DFT results

crystal  space group  system  theory  remark  result
CuPtCo2O4  P2/m  -  TM  -  R(589 nm) 40.45 %; real part of the complex refractive index at 589 nm 3.084; 589 nm extinction coefficient 2.009; real part of the complex refractive index at 193 nm 1.644; 193 nm extinction coefficient 1.688
NbW4Mo5  P4/mmm  -  MS-PBEl  -  R(589 nm) 56.46 %; real part of the complex refractive index at 589 nm 3.650; 589 nm extinction coefficient 3.451; real part of the complex refractive index at 193 nm 0.986; 193 nm extinction coefficient 3.324
V5Ir  Cmmm  -  rSCAN  -  R(589 nm) 62.05 %; real part of the complex refractive index at 589 nm 3.406; 589 nm extinction coefficient 4.061; real part of the complex refractive index at 193 nm 1.016; 193 nm extinction coefficient 2.533
Nb2VSi2  P4/mbm  -  SCAN  -  R(589 nm) 52.01 %; real part of the complex refractive index at 589 nm 3.252; 589 nm extinction coefficient 3.005; real part of the complex refractive index at 193 nm 2.157; 193 nm extinction coefficient 2.319
tetragonal indium monotelluride  I4/mcm  [001] axis strained uniaxially by +2.4%  LDA  -  R(589 nm) 54.11 %; real part of the complex refractive index at 589 nm 5.314; 589 nm extinction coefficient 2.541; real part of the complex refractive index at 193 nm 0.896; 193 nm extinction coefficient 2.087
MgMn2Rh3  P4/mmm  -  MS1  -  R(589 nm) 59.34 %; real part of the complex refractive index at 589 nm 2.296; 589 nm extinction coefficient 3.424; real part of the complex refractive index at 193 nm 0.931; 193 nm extinction coefficient 1.889
TaW4Mo5  P4/mmm  -  r2SCAN  doubtful: two programs disagree under PBEsol  R(589 nm) 55.10 %; real part of the complex refractive index at 589 nm 3.597; 589 nm extinction coefficient 3.303; 193 nm extinction coefficient 3.425
FeNiZn4Cd2  P4/mmm  -  PBEsol  -  R(589 nm) 53.10 %; real part of the complex refractive index at 589 nm 3.182; 589 nm extinction coefficient 3.106; real part of the complex refractive index at 193 nm 0.694; 193 nm extinction coefficient 2.033
CaRhAs  P4_2/mmc  -  r2SCAN  doubtful  R(589 nm) 56.10 %; real part of the complex refractive index at 589 nm 1.048; 589 nm extinction coefficient 2.314; real part of the complex refractive index at 193 nm 1.691
Zr2Ta3Cr  R-3m  -  rMS-RPBEl  -  R(589 nm) 60.58 %; real part of the complex refractive index at 589 nm 3.921; 589 nm extinction coefficient 3.945; real part of the complex refractive index at 193 nm 1.454; 193 nm extinction coefficient 2.679
PdO2F5  P1  at 1.5 GPa  r2SCAN+D3(BJ)  -  R(589 nm) 13.40 %; real part of the complex refractive index at 193 nm 0.432; 193 nm extinction coefficient 1.758
ScNiCr2O6  R3  -  r2SCAN  not the ground state  R(589 nm) 18.42 %; real part of the complex refractive index at 589 nm 2.486; 589 nm extinction coefficient 0.196; real part of the complex refractive index at 193 nm 1.967; 193 nm extinction coefficient 1.300
Cs2PdHgBr6  I4/mmm  -  LAK  -  R(589 nm) 16.94 %; real part of the complex refractive index at 589 nm 2.329; 589 nm extinction coefficient 0.364; real part of the complex refractive index at 193 nm 2.004; 193 nm extinction coefficient 0.695
Pb2HfNbSe6  P4/mmm  -  optB86b-vdW  -  R(589 nm) 48.44 %; real part of the complex refractive index at 589 nm 2.891; 589 nm extinction coefficient 2.699; real part of the complex refractive index at 193 nm 1.235; 193 nm extinction coefficient 1.457
Co5AgAl6  Cmmm  -  r2SCAN  -  R(589 nm) 41.98 %; real part of the complex refractive index at 589 nm 2.600; 589 nm extinction coefficient 2.228; real part of the complex refractive index at 193 nm 2.049; 193 nm extinction coefficient 2.508
SnMoSe4  C2/m  -  r2SCAN+rVV10  -  R(589 nm) 27.39 %; real part of the complex refractive index at 589 nm 2.318; 589 nm extinction coefficient 1.327; real part of the complex refractive index at 193 nm 1.791; 193 nm extinction coefficient 2.191